crystal	space group	case	method	remark	result
loss of one F atom from adsorbed PF₂ to the Mo(110) surface, leaving PF* and F*	-	-	harmonic transition-state theory on optB88-vdW//rev-vdW-DF2	the same calculation in rev-vdW-DF2 missed its lab check on barriers	decadic logarithm of the forward rate coefficient in s⁻¹ at 200 °C 12.3; decadic logarithm of the forward rate coefficient in s⁻¹ at 300 °C 12.3; decadic logarithm of the forward rate coefficient in s⁻¹ at 400 °C 12.4; log10 of the reverse rate coefficient in s⁻¹ per surface site at 300 °C, for unit coverages of the reacting species 0.9
clean monoclinic ZrO₂(1̄11) surface	-	N atom (in C6H18HfN3; bonded to 2 C and Hf, and to Zr of the surface; one of 2 alike) of the adsorbed product of the step Hf(NMe2)4 → Hf(NMe2)3* + NMe2*, surface coverage 0.75 nm⁻²	r2SCAN+rVV10	the product may have lower forms	minimum N–C bond length 1.46 Å; maximum bond distance r_max(N–C) 1.47 Å; d_N-Hf 2.20 Å; d(N–Zr_surf) 2.36 Å; height above the topmost non-hydrogen atom of the adsorbate-free surface 1.3 Å
F_Ni defect 5.0 Å beneath the Ni/Si-terminated (010) surface of NiSi	-	cell edges b₀ < a₀ < c₀, F sits off the site in the optimized structure	BEEF-vdW on rescaled rev-vdW-DF2 geometries	the same calculation in rev-vdW-DF2 missed its lab check on pure metals	substitution energy with F referenced to HF(g) − ½ H₂(g) and Ni to ferromagnetic bulk Ni 3.42 eV
a 4-layer stack of InSe in AbbA BccB CaaC AbbA stacking	-	sites lettered from the bottom, anions in capitals	r2SCAN+rVV10	not checked against measurements	layer-resolved CBM weight (layer 1, numbered bottom to top) 18 %; layer-resolved CBM weight (layer 2, numbered bottom to top) 30 %; layer-resolved CBM weight (layer 3, numbered bottom to top) 31 %; layer-resolved CBM weight (layer 4, numbered bottom to top) 21 %
Pt_6 cluster supported on a WSe₂ monolayer	-	adsorption only, no surface reaction	GGA-PBEsol	the same calculation in r2SCAN+rVV10 missed its lab check; the program warned about an electronic state	energy of the heaped or upright form less the flat-lying form -1.18 eV
gaseous (2,4-dimethylpentadienyl)(ethylcyclopentadienyl)ruthenium (Ru(EtCp)(dmpd))	-	C atom (bonded to H, 2 C and Ru; C-C 1.43 Å, C-Ru 2.22 Å; one of 2 alike), isolated molecule	PBEsol ΔSCF on r2SCAN+rVV10 geometries	its lab check passed, but lacked some of these elements	EB(C 1s) (E_vac = 0, calibrated to one experimental line) 289.91 eV; ΔBE(C 1s) vs. gas-phase CH₄ (reference C bonded to 4 H) -0.93 eV
diamond cubic Si	Fd-3m	interstitial B, net spin 1 μB at charge 0 and 0 μB at charge -1	HSE	one charge is never the lowest (negative U)	ΔQ in the one-dimensional configuration coordinate diagram (0/-1) 2.18 amu^½ Å; largest atom displacement on changing charge state, 0/-1 0.26 Å
4H-SiC	-	zinc-for-silicon substitution, 4H polytype, charge -1, spin 1/2, on the hexagonal site of Si, about Cs symmetry, nucleus: C with 4 Si at 1.88 to 1.89 Å, 2.94 Å from the atom with the most spin	DD-PBE0 on HSE06 geometries	-	¹³C Fermi contact term a 8.71 MHz; b(¹³C) (where A∥ = a + 2b) 3.96 MHz; Voronoi spin population of the atom 0.035 electrons
sinoite (Si₂N₂O)	-	pair made of a missing oxygen atom and a carbon-for-nitrogen substitution, charge 0, spin 1/2, about C1 symmetry, nucleus: O with 2 Si at 1.63 Å, 2.89 Å from the atom with the most spin	HSE	-	net p-electron spin within the atom's projector augmented-wave sphere 0.011 electrons
gaseous CH3CH(CH3)NC(CH3)NC(CH3)CH3	-	-	PBE0-D3(BJ)	-	total dipole moment 3.21 D; HOMO energy (E_HOMO) -6.60 eV; calculated HOMO-LUMO gap (E_LUMO − E_HOMO) 6.23 eV; zero-point vibration energy 604.9 kJ mol⁻¹; molar entropy in the standard state at 298 K 463 J/(mol K)
asymmetric 33.6° grain boundary (-2 -13 5)/(-3 -3 2) (Σ33) in CsCl-type RhAl	-	-	RPBE	not checked against measurements	EGB 1.42 J/m2
hydrogen-terminated 4H-SiC(112̄0) surface	-	neutral B atom on Si's site, surface cell area 1.07 nm²	rev-vdW-DF2//r2SCAN+rVV10	r2SCAN+rVV10 missed its lab check; includes a rearrangement of the surface; may include the trapping of the dopant's carrier	segregation energy from the fifth atomic layer to the second atomic layer (negative if favourable) 0.04 eV
Ti(NH)Br₃ on the mixed nitrogen/titanium-terminated TiN (100) surface	-	-	rev-vdW-DF2	-	d(Ti_ads–N_surf), shortest 1.96 Å; d_min(Ti_ads-Ti_surf) 2.83 Å; d(Br_ads–Ti_surf), shortest 2.67 Å; d(N_ads–Ti_surf), shortest 2.00 Å; d_max(Ti-Br) within the adsorbate 2.66 Å; Ti–N bond length in the adsorbate 1.84 Å
loss of one H atom from adsorbed NH₂NH to the Ni(111) surface, leaving NH₂N* and H*	-	-	harmonic transition-state theory on rev-vdW-DF2	this method missed its lab check on barriers	decadic logarithm of the forward rate coefficient in s⁻¹ at 200 °C 3.9; decadic logarithm of the forward rate coefficient in s⁻¹ at 300 °C 5.8; decadic logarithm of the forward rate coefficient in s⁻¹ at 400 °C 7.1; log10 of the reverse rate coefficient in s⁻¹ per surface site at 300 °C, for unit coverages of the reacting species 1.7
titanium nitride (Ti₂N)	P4₂/mnm	ruthenium-for-nitrogen substitution	r²SCAN	not checked against measurements	defect formation energy of dissolved Ru, chemical potentials set by bulk Ru and N₂ 7.19 eV
a-Al₂O₃ slab with 7.2 surface OH per nm²	-	Mo(CO)6 adsorbed on a full inhibitor layer of 2,2,6,6-tetramethyl-3,5-heptanedione (enol) (bound by Hthd + OH* → C11H19O2* + H2O; 1.8 per nm²), less one molecule per cell,, 1.11 nm² supercell, gas pressure 10 Pa	transition-state theory on ωB97M-V//r2SCAN+rVV10	not checked against measurements; one patch of a glass that a learned potential made; the slab has a lower form; with estimated vibrations	log₁₀ of the equilibrium fractional surface coverage of the undissociated molecule at 250 °C, reactions excluded -5.7